When Al3Ni2 (Immm) (-2% biaxial strain in the (100) plane) is calculated with r2SCAN, the longest distance from Al to its first shell of neighbours is 2.992 Å and the strain normal to the (100) plane is 2.033 %.
We ran r2SCAN on Al₆PAs₅ (C222, no. 21) (+0.75% biaxial strain parallel to (001)) and found that its longest distance from Al to its first shell of neighbours is 2.464 Å and its strain normal to the (001) plane is -0.723 %.
When Al₂GaNP₂ (Imm2, no. 44) is calculated with r2SCAN, the longest distance from Al to its first shell of neighbours is 1.883 Å.
We ran r2SCAN on GaAlInB2N5 (Cm) (-0.8% biaxial strain in the (001) plane) and found that its longest distance from Al to its first shell of neighbours is 1.904 Å and its strain normal to the (001) plane is 0.586 %.